Simulation summary

When the (11-20) face of hexagonal CrMo2CN2 in P-6m2, No. 187 (7.0 Å film) is calculated with r2SCAN+rVV10, the work function is 4.5 eV.
When LiAgAlGaS4 in I-4 is calculated with HSE06 hybrid DFT, the V/N is 21 Å³ per atom.
When the neutral point defect Va(Pd) (site 3 of 3) in tetragonal La2Pd4As3P in P-4m2, No. 115 (40-atom cell, from the pure elements) is calculated with DFT (PBEsol), the energy of formation is 1.6 eV.
When the neutral point defect La(Ga) in tetragonal La5Ga2Sn in I4/mcm, No. 140 (32-atom cell, from the pure elements) is calculated with HSE06 hybrid DFT (remark: doubtful: it includes the strain energy of another functional's geometry), the energy of formation is 1.9 eV.
We ran DFT (PBEsol) on rhombohedral Mg8LaSb6 in R-3, No. 148 and found that its formation energy per atom is -0.5 eV/atom.
We ran PET-OMat-S (machine-learned potential) on tetragonal SrAg2GeSi in I4mm, No. 107 and found that its V/N is 21 Å³ per atom.
When the neutral point defect Va(Ge) in rhombohedral BaPdGe2 in R-3m, No. 166 (52-atom cell) is calculated with r2SCAN meta-GGA, the average displacement of first-nearest-neighbor atoms away from the defect site is -0.015 Å and the largest host-atom relaxation distance is 0.125 Å.
When orthorhombic CoPtNi3Cu2Al7 in Amm2, No. 38 is calculated with PET-OMat-S (machine-learned potential), the isotropic shear modulus μ (Hill approximation) is 58.79 GPa, the E_Hill is 156.0 GPa, the highest Gamma-point phonon wavenumber of the calculated cell is 352.6 cm^-1, the excess enthalpy over a mechanical mixture of Amm2 Co2Ni3Cu2Al7 and Amm2 Pt2Ni3Cu2Al7 is 3.174 meV atom⁻¹, the Poisson's ratio (Voigt–Reuss–Hill average) is 0.327 and the polycrystalline longitudinal sound velocity is 5.735 km/s.
When the (110) face of tetragonal NiCu3 in P4/mmm, No. 123 (3.5 Å film) is calculated with HISS, the work function is 4.5 eV.
We ran PBE0 on Ga4AlSb5 in Cm and found that its calculated largest E_g near the Fermi energy is 1.667 eV and its calculated occupied-unoccupied gap is 1.667 eV. Experiment gives Al0.2Ga0.8Sb (alloy, F-43m) a band gap of 0.94 eV (300 K, cast ingot, p-type 8.6e17 to 2.8e18 cm-3, optical).
We ran r2SCAN meta-GGA on a neutral Cl interstitial in Cs2IrOCl5 in Cmcm (36-atom cell) (remark: doubtful) and found that its calculated largest E_g near the Fermi energy is 0.823 eV.
We ran DFT (PBEsol) on the point defect Mg(Ag) in orthorhombic Y5Rh2Ag in Fmmm, No. 69 (1 in 4) and found that its energy of substitution is 0.8 eV.
When the neutral point defect Va(C) (site 2 of 3) in rhombohedral Ti3Nb2Al2C3 in R3m, No. 160 (40-atom cell) is calculated with HSE06 hybrid DFT, the D(E) averaged from about 0.4 eV below to about 0.4 eV above E_F is 0.311 states/eV per atom.
When the (10-11) face of trigonal Mg6PtAg2 in P-3m1, No. 164 (14.7 Å film) is calculated with WC, the calculated band gap is 0.0 eV.
When tetragonal Nb2Rh2InSb in I-42d, No. 122 is calculated with r2SCAN meta-GGA, the lattice constant a is 6.162 Å, the cell length c is 12.35 Å, the calculated density is 8.900 g cm⁻³, the mean nearest-neighbour distance is 2.656 Å and the minimum atomic pair distance r_min is 2.637 Å.
We ran GAM on a (001) slab of PdIn (about 10 Å thick, with Sn for the outermost In) and found that its work function is 4.1 eV.
We ran r2SCAN+D3(BJ)-ATM on the (10-10) face of trigonal MgSc2SnO6 in P-3m1, No. 164 (5.8 Å film) and found that its electron affinity is 3.7 eV.
When a (001) slab of Ag2Cu3Al (about 13 Å thick (on the ordered crystal's own axes)) is calculated with HSE06 hybrid DFT, the work function is 4.7 eV.
When β1-Cu3Al is calculated with r2SCAN meta-GGA, the lattice constant a is 5.782 Å. Experimentally, Cu3Al (Fm-3m) has a = 5.84 Å (DO_3).
When the neutral point defect S(Cl) (next to 2 Gd) in monoclinic Gd2SCl4 in C2/c, No. 15 (28-atom cell) is calculated with r2SCAN meta-GGA, the net μ_spin per cell is 57 μB and the largest on-site spin moment is 6.770 μB.
When Pb substituting for In in NbIn in I4/mmm (1 in 12) is calculated with DFT (PBEsol), the D(E) averaged from about 0.4 eV below to about 0.4 eV above E_F is 0.605 states/eV per atom.
We ran HSE06 hybrid DFT on the neutral point defect Va(S) (site 5 of 6) in monoclinic Ag2In2SiS6 in Cc, No. 9 (44-atom cell) and found that its calculated largest E_g near the Fermi energy is 2.437 eV and its calculated occupied-unoccupied gap is 2.437 eV. Experiment gives undoped Ag2In2SiS6 (Cc) an optical gap of 2.06 eV (single crystal, 200 K).
We ran DFT (PBEsol) on Zn substituting for Cu in NbPtCu4 in F-43m (1 in 16) and found that its energy of substitution is -0.2 eV.
We ran HSE06 hybrid DFT on the (11-20) face of hexagonal Mn2IrN in P-6m2, No. 187 (6.6 Å film) (remark: doubtful: it includes the strain energy of another functional's geometry) and found that its surface formation energy is -1.5 J m⁻².
When SrMgGaGe2 in I-4m2 is calculated with HSE06 hybrid DFT, the D(E) averaged from about 0.4 eV below to about 0.4 eV above E_F is 0.285 states/eV per atom.
We ran SG4 on the neutral point defect Va(Al) (next to 6 Al and 8 Ru) in tetragonal Ru3IrCu2Al6 in P4/mmm, No. 123 (48-atom cell, from the pure elements) (remark: doubtful: it includes the strain energy of another functional's geometry) and found that its energy of formation is 4.9 eV.
We ran PET-OMAD-S+D3(BJ) (machine-learned potential) on LiVSe2 in R3m and found that its elastic tensor component C44 is 49.11 GPa, its Poisson's ratio (Voigt–Reuss–Hill average) is 0.237, its polycrystalline longitudinal sound velocity is 5.031 km/s, its speed of sound (shear waves, polycrystal) is 2.953 km/s and its Debye temperature from elastic constants is 390.9 K.
When hexagonal Co2AsTe2 in P63/mmc, No. 194 is calculated with rVV10, the elastic tensor component C33 is 60.64 GPa, the elastic tensor component C44 is 25.70 GPa and the Poisson's ratio (Voigt–Reuss–Hill average) is 0.295.
We ran r2SCAN meta-GGA on La6CoRhC8 in P-1 and found that its V/N is 17 Å³ per atom.
When the (100) face of tetragonal HgZn2Te3 in I-4m2, No. 119 (4.4 Å film) is calculated with HSE06 hybrid DFT, the calculated band gap is 2.4 eV.
When the point defect Se(P) in a sheet of LiAlP2S6 (1 in 8) is calculated with sX-LDA, the calculated occupied-unoccupied gap is 1.326 eV, the net μ_spin per cell is 1 μB and the largest on-site spin moment is 0.384 μB.
When B2 VRu in Pm-3m is calculated with PBEsol+DMFT, the largest long-lived d-shell local moment in the paramagnetic state is 0.453 μB and the largest instantaneous d-shell magnetic moment is 1.891 μB.